Simulation summary

Crystal, Theory, Remark, Closest Cu separation at the energetically most favourable adsorption site [Å], Elevation above the unadsorbed surface's outermost atom at the energetically lowest site [Å], Bader charge in the most favourable adsorption site [e], "Adatom local spin magnetic moment, magnitude, by Hirshfeld analysis at the energetically most favourable site [Bohr magnetons]"
single W adatom on Cu(111) with Zn in a quarter of its top layer, r2SCAN+rVV10, the added element's arrangement is assumed, 2.48, 1.80, 0.25, 3.55